First-principles data

When Sr<sub>3</sub>Ga<sub>8</sub> in No. 12 is calculated with r2SCAN, the near-Fermi-level density of states (DOS, window half-width ≈ 0.4 eV) is 0.343 states/eV per atom.